Computed values

r2SCAN meta-GGA run on CuAl2 (space group I4/mcm), N-N pair (interstitial N), θ phase structure, 96-site supercell, 2.69 Å apart, sharing 2 host neighbours, each N beside 4 Al finished: excess relaxation volume of the pair over the two separated defects combined = 0.8 Å3, maximum host-atom displacement = 0.19 Å, minimum N-Al distance = 1.85 Å
ωB97M-V//ωB97X-D3(BJ) run on the gas-phase dissociation P(SiH3)3 → P(SiH3)2 + SiH3 (remark: not checked against measurements) finished: BDE(0 K) = 3.19 eV
DD-PBE0 run on oxygen vacancy in amorphous In–Ga–Zn–O (In:Ga:Zn = 5:1:6), averaged over samples (remark: a learned potential made the glass; not checked against measurements) finished: macroscopic migration barrier, highest saddle on the easiest long-range path minus deepest-site energy, q = +2 = 1.28 eV
r2SCAN meta-GGA run on In-Ga-O in the amorphous phase (In:Ga at. ratio 1:2), Ga atom (bonded to 5 O at 1.81 to 2.07 Å), defect-free, melt-quenched sample 1 (remark: such values missed their lab check; a learned potential made the glass) finished: ⁷¹Ga C_Q = -11.8 MHz, ηQ = 0.28
BEEF-vdW on rescaled rev-vdW-DF2 geometries run on substitutional N at the Co site 0.1 Å below the Co/Si-terminated CoSi(100) surface, N does not stay on-site when relaxed (remark: the same calculation in rev-vdW-DF2 missed its lab check on pure metals; the clean slab may be magnetic) finished: substitution energy ΔE_sub (N source: NH3 gas minus 3/2 H2, Co sink: bulk ferromagnetic Co) = 1.20 eV
rev-vdW-DF2 run on the reaction SiCl3N(C(CH3)(NCH(CH3)2))(CH(CH3)2)* → iPr-amd* + SiCl3* on Ni/Si-terminated NiSi(111), iPr-amd: N,N'-diisopropylacetamidinate (remark: this method missed its lab check; only an estimate, as no saddle converged) finished: transition-state energy relative to the gas-phase reactant = 0.10 eV
r2SCAN meta-GGA run on rutile SnO2 (space group P4_2/mnm), Ga at the Sn position adjacent to a vacant O site, charge-state-specific ground-state geometry (remark: not checked against measurements) finished: min eig(Pij), elastic dipole tensor, q = +1, EF − E_VBM = 0 (positive for expansion) = -15.8 eV, intermediate principal value of the force dipole tensor (elastic dipole, positive for dilation of the crystal) in the +1 charge state, EF at the valence band top = -3.5 eV, most positive principal value of the elastic dipole tensor for charge state +1, Fermi level pinned at the VBM (positive for an expansive defect) = 5.2 eV
ωB97M-V without VV10//ωB97X-D3(BJ) run on gaseous Rh(PMe3), name: (trimethylphosphine)rhodium (remark: not checked against measurements) finished: electronic contribution to the mean static polarizability = 16.7 Å3
HSE06 on r2SCAN geometries run on CdS (space group P6_3mc), glide on (10-10) with slip vector 1/3[-12-10], slip between atomic layers 2.35 Å apart, 2% in-plane biaxial tension (remark: not checked against measurements) finished: unstable stacking fault energy γ_usf with relaxation only normal to the slip plane = 676 mJ/m²
ωB97M-V//r2SCAN+rVV10 run on amorphous SiO2 with 4.1×10¹⁴ OH/cm², reaction O-H* + Ru(C6H6)(chd) → O-Ru(C6H6)(chd·H)* (Ru(C6H6)(chd) = (benzene)(1,3-cyclohexadiene)ruthenium), 1.45 nm² supercell (remark: not checked against measurements; one patch of a glass that a learned potential made; the slab has a lower form) finished: energy of the adsorbed products relative to the separated reactants = -1.46 eV
RPBE on rescaled PBEsol geometries run on CoAl (space group Pm-3m), freestanding 1.84-nm-thick (100)-oriented thin film, 13 atomic planes, both outermost planes Al, [010] transport at 300 K (remark: not checked against measurements) finished: conductance per unit width in the ballistic limit (Fermi energy shifted by -0.2 eV) = 12.6 G₀/nm, conductance per unit width in the ballistic limit (Fermi energy shifted by -0.1 eV) = 12.3 G₀/nm, conductance per unit width in the ballistic limit (Fermi energy shifted by +0.1 eV) = 14.5 G₀/nm, conductance per unit width in the ballistic limit (Fermi energy shifted by +0.2 eV) = 18.3 G₀/nm
PW6B95-D3(BJ)//ωB97X-D3(BJ) run on association complex formed by YCl3 and Si2H6 in the gas phase before they exchange ligands to yield YHCl2 and SiH3SiH2Cl, spin singlet (remark: not checked against measurements) finished: enthalpy change from the free reactants at 298 K = -51.5 kJ/mol
DD-r2SCAN run on α-Al2O3 (space group R-3c), interstitial C, net spin 0 μB at charge +2 and 1 μB at charge +1, in a metastable form at charge +2 (remark: the same atoms are lower as another defect; one charge is never the lowest (negative U); such values missed their lab check) finished: vertical absorption energy for exciting an electron from the defect at charge +1 to the conduction band = 7.16 eV, vertical PL energy, valence band hole captured by the defect at q = +1 = 2.99 eV
r2SCAN-D4/SMD//B3LYP-D4 run on SiH(GeH3)(SiH3)-GeH3 + CH3C(O)OOH reaction in water (Si-Ge bond oxidation, cluster model of SiGe), etchant conc. 1 M, single-step oxidation, 3 added explicit H₂O (remark: this method missed its lab check) finished: G_rel of the reactant complex (RC) at 25 °C, with the infinitely separated reactants set to zero = 24.9 kJ/mol, Gibbs energy of the transition state relative to the separated reactants (Si-O forms, Ge-O forms, Si-Ge breaks, O-O breaks and H transfer, 25 °C) = 79.3 kJ/mol, relative Gibbs energy of the post-reaction complex (25 °C, separated reactants as zero) = -373.3 kJ/mol
transition-state theory on r2SCAN+rVV10 run on amorphous TiO2 with 4.1×10¹⁴ OH/cm², reaction O-H* + MoCl5 → O-MoCl4* + HCl at a full inhibitor layer of trimethoxy(propyl)silane (bound by Si(nPr)(OMe)3 + H* → SiC5H13O2* + CH4O; 2.0 per nm²), surface cell area 1.46 nm², p = 10 Pa (remark: not checked against measurements; from a constrained structure, not a true saddle; one patch of a glass that a learned potential made; with estimated vibrations) finished: Arrhenius activation energy of the reaction from the adsorbed state at 400 °C = 0.86 eV, log10(A / s⁻¹) for the reaction from the adsorbed state at 400 °C = 11.2, log10 of the rate constant from the adsorbed state in s⁻¹ at 400 °C = 4.7, log10 of the reactive sticking coefficient at 400 °C = -7.0
r2SCAN+rVV10 run on ZrSiO4 (amorphous), reaction Si-O + H2O → Si-OH + H-O of one molecule with one Si-O bond, Si–O scission at a site chosen as representative, 1.58 Å bond, target Si bound to 4 O, leaving-group O shared by 1 Si and 1 Zr with a bridging angle of 140° (remark: this method missed its lab check on reaction energies; a learned potential made the glass; other bonds change too; the search is unsure in glasses with a metal; the attacked bond doesn't fully break) finished: reaction energy relative to the gas-phase molecule and the pristine glass (negative = exothermic) = 0.33 eV
B3LYP-D4/C-PCM run on intermediate in the aqueous oxidation of the Ge-H bond of GeH(SiH3)F-H (a cluster model of SiGe) by peracetic acid, 3 further explicit waters, etchant at 1 mol/L, multistep oxidation; at this point: adduct finished: internuclear distance of the scissile Ge–H bond to the leaving group = 1.529 Å, d(Ge–O) of the new bond = 2.377 Å, new bond–leaving group bond angle = 82 °
ωB97M-V//r2SCAN+rVV10 run on Sn(NMe2)4 adsorbed on hydroxylated monoclinic HfO2(-111), with 2.3 terminal OH, 2.3 bridging OH and 2.3 H2O per nm², coverage 0.76 per nm², reacted: SnC8H25N4 (with H from the surface, on Hf and O) (remark: not checked against measurements; other products may be lower) finished: reactive chemisorption energy, gas-phase reference (negative = exothermic) = -2.83 eV
ωB97M-V//ωB97X-D3(BJ) run on gas-phase dissociative ionization e⁻ + Mo(NtBu)Cl2 → MoCl2⁺ + NtBu + 2 e⁻ (remark: not checked against measurements) finished: thermochemical threshold at 0 K = 13.48 eV
rev-vdW-DF2 run on otherwise H-passivated (110) surface of Si, band of the Si-H stretch of SiH bonded to Ge and two Si (one mode per cell) at the reacting site after the step Cl* + H* → HCl(g) (at two bonded surface atoms (Ge-Cl and Ge-H)), cell area 1.3 nm² (remark: the product may have lower forms) finished: ω_harm = 2048 1/cm
scalar-relativistic r2SCAN run on isolated K⁰–Br⁰ atom pair, state: lowest found, ratio: interaction energy / unscreened nuclear repulsion energy (remark: not checked against measurements) finished: screening function at an interatomic distance of 0.5 Å = 0.0651, screening function at an interatomic distance of 0.6 Å = 0.0441, screening function at an interatomic distance of 0.7 Å = 0.0318, screening function at an interatomic distance of 0.8 Å = 0.0238, screening function at an interatomic distance of 0.9 Å = 0.0179, screening function at an interatomic distance of 1 Å = 0.0134
PBE0-D3(BJ)//ωB97X-D3(BJ) run on gas-phase dissociative ionization e⁻ + AlCl3(PMe3) → AlCl3⁺ + PMe3 + 2 e⁻ (remark: not checked against measurements) finished: thermochemical threshold at 0 K = 12.90 eV
r2SCAN meta-GGA run on In-Ga-O in the amorphous phase (In:Ga at. ratio 1:5), O atom (bonded to 3 Ga; 3.80 Å from the defect) at interstitial H (charge -1; as a hydroxyl; nearest metals Ga at 2.5 Å, Ga at 2.5 Å, Ga at 2.7 Å, Ga at 3.0 Å and Ga at 3.1 Å) (remark: such values missed their lab check; a learned potential made the glass; metals trap two of the electrons, and in HSE06 such forms are almost never as stable as charge +1; includes a lasting rearrangement of the glass) finished: nuclear quadrupole coupling constant C_Q of ¹⁷O = 4.02 MHz, ηQ = 0.35
HSE06 (relaxed in HSE06) run on an O vacancy in amorphous In-Ga-Zn oxide (In:Ga:Zn = 2:1:1), 171-atom sample no. 8, Fermi level at the conduction band minimum, against ½O2 (remark: a learned potential made the glass; not checked against measurements) finished: sum of the lowest formation energy and the long-range migration barrier, charge +2 = 3.33 eV
LAK on r2SCAN geometries run on amorphous InGaZnO4 of low density (4.75 g/cm³), Zn atom (bonded to 4 O at 1.90 to 2.07 Å), defect-free, quenched sample 5 (remark: such values missed their lab check; a learned potential made the glass) finished: ⁶⁷Zn NMR quadrupolar coupling parameter C_Q = -22.3 MHz
r2SCAN+rVV10 run on NH2/NH-terminated amorphous Si3N4 (4.3 NH2/nm², 4.3 NH/nm²), band of the antisymmetric N-H stretch of weakly hydrogen-bonded NH2 bonded to Si (mixed with the symmetric N-H stretch of hydrogen-bonded NH2 bonded to Si; one mode per cell), cell area 1.2 nm² (remark: not checked against measurements; one small patch, and a learned potential made the glass) finished: integrated IR absorption intensity per cell, polarised along the surface normal = 2.0 km/mol
HSE06 on r2SCAN+rVV10 geometries run on wurtzite Al0.67Sc0.33N containing 16.7 at.% lanthanum relative to total cations, cell relaxed to zero stress, single Al24Sc16La8N48 SQS, lowest-energy polarization inversion path found with no imposed uniformity, 48 f.u. finished: calculated E_gap (at the transition state) = 3.31 eV
PBEsol ΔSCF on HSE06 geometries run on monoclinic HfO2(001) on amorphous SiO2, Si atom (bonded to 3 O at 1.70 to 1.75 Å and 1 Hf at 2.90 Å; 1.4 Å from the defect's centre; 0.6 Å into the amorphous SiO2 from the interface) at an O vacancy (charge -1; spin moment 1 μB; 0.2 Å into the monoclinic HfO2 from the interface) in a stack (remark: atoms' shifts narrowly missed their lab check; one small model of the interface; the frozen core made Si's shifts 12% too large in test molecules) finished: Si 2p core-level shift in the initial-state approximation, relative to the average for atoms inside the amorphous SiO2 in the absence of the defect = -1.14 eV, core-hole relaxation contribution to the Si 2p chemical shift vs. the defect-free a-SiO2 interior average = -1.24 eV
r2SCAN+rVV10//rev-vdW-DF2 run on the reaction AlH(CH3)2I* + TiI3* → Ti(CH3)I3* + AlH(CH3)I* on Al-terminated Al3Ti(110) (remark: the same calculation in rev-vdW-DF2 missed its lab check; a bond is so stretched that an adsorbate may be little more than its pieces; may include the slab's own magnetism) finished: activation energy Ea (reference: reactants adsorbed separately) = 0.50 eV
r2SCAN ΔSCF on r2SCAN+rVV10 geometries run on bare RuAl(110), surface Al atom (bonded to 6 Ru and Al, and to O of the adsorbate; 0.2 Å above the adsorbate-free surface's top heavy atom) beside reacted RuO4 (split into O2Ru (on Al and Ru) and 2 × O (on Al and Ru)), coverage 1.00 per nm² (remark: its lab check passed, but had no case like this; other products may be lower) finished: aluminum 2p3/2 core-electron binding energy shift (ΔCEBE) from the same level in the substrate = 0.50 eV, initial-state contribution to the Al 2p3/2 core-level shift relative to the substrate peak = 0.56 eV, final-state (screening) contribution to the Al 2p3/2 binding energy shift from the substrate line = -0.06 eV
harmonic transition-state theory on RPBE//rev-vdW-DF2 run on conversion of the ring species cyclo[CH2CH2CH2CH2CH2]* to cyclo[CH2CH2CH2CH2CH]* with release of H* onto Ni(111) finished: log10 of the site-normalized backward rate constant in s⁻¹ at unit coverages, 300 °C = 11.1, log10 γ at 300 °C, γ = reaction probability per gas-surface collision = -14.5
r2SCAN meta-GGA run on In-Zn-O in the amorphous phase (In:Zn at. ratio 2:1), In atom (bonded to 5 O; 2.66 Å from the defect) at an O vacancy holding two H (charge 0; as two H on metals; the missing O was bonded to 4 In; nearest metals In at 2.1 Å, In at 2.2 Å, In at 2.7 Å, In at 3.0 Å and In at 3.5 Å) (remark: such values missed their lab check, which had only other elements; a learned potential made the glass; the structure isn't a minimum in HSE06) finished: ¹¹⁵In quadrupolar coupling constant C_Q = 247 MHz, ηQ = 0.85